CdAlTlTe4 in I-4
functional: r²SCAN
electron band mass: 0.37 m0

MgCl2, sheet
functional: GGA-PBEsol
electron band mass: 0.39 m0

ordered W0.5Mo0.5S0.25Se1.75 in No. 6
functional: r²SCAN+D3(BJ)
remark: doubtful
electron band mass: 0.54 m0

3C-SiC, +3% strain applied along the [110] axis
functional: PW91
electron band mass: 0.31 m0
measured: unstrained SiC (3C, F-43m): electron mass 0.32 m_e (conductivity)

Ba2S3 in No. 109
functional: vdW-DF-cx
electron band mass: 0.60 m0

GaAl5PAs5 in No. 8
functional: r²SCAN
remark: doubtful
electron band mass: 0.33 m0

Ba2HfPbO6 in P4/mmm
functional: GGA-PBEsol
electron band mass: 0.19 m0

ordered Sn0.5Ge0.5Bi2Se4, 2D sheet
functional: LDA
electron band mass: 0.11 m0

Zn2SeTe in P3m1
functional: PBEsol+U
electron band mass: 0.12 m0

MgBi2TiO6 in No. 148
functional: LDA
remark: doubtful
electron band mass: 0.48 m0

matlockite PbFCl, -3% isotropic strain within the (001) plane
functional: GLLB-SC
electron band mass: 0.53 m0

ordered Ge0.5Sn0.25Si0.25O2 in No. 71, -2.4% biaxial strain in (010), no Poisson relaxation
functional: GGA-PBEsol
electron band mass: 0.30 m0

ordered Sn0.25Ge0.25Si0.5O2 in No. 5
functional: GGA-PBE
electron band mass: 0.64 m0

ordered HfSnS3.5Se0.5 in No. 8, +1% isotropic strain within the (001) plane
functional: GGA-PBEsol
remark: doubtful: the gap is so narrow that the bands may be inverted
electron band mass: 0.62 m0

Cd2TiSnO6 in R3
functional: GGA-PBE
electron band mass: 0.31 m0

Ga5AlAs6 in No. 156
functional: GGA-PBEsol
electron band mass: 0.04 m0

ordered In0.4Ga0.4Al0.2P in No. 160, -3.6% biaxial strain in (0001), no Poisson relaxation
functional: r²SCAN
electron band mass: 0.36 m0

Zn2LaSbO6 in No. 148
functional: GGA-PBEsol
electron band mass: 0.38 m0

ZrO2 in No. 29
functional: r²SCAN+rVV10
remark: doubtful
electron band mass: 1.31 m0

LuAlO3 in No. 194
functional: PBE+D3(BJ)
electron band mass: 0.37 m0

Sr3ZrTi2O9 in No. 164, -1.5% isotropic strain within the (11-20) plane
functional: GGA-PBEsol
electron band mass: 0.56 m0

demicheleite-(Br) (BiSBr), uniaxial [010] strain of +3.6%, laterally clamped
functional: LDA
electron band mass: 0.41 m0

Sr2SnZrO6 in No. 25, pressurized to 8 GPa
functional: GGA-PBEsol
electron band mass: 0.33 m0

CaSnHf2O6 in No. 38
functional: mBJ
electron band mass: 0.97 m0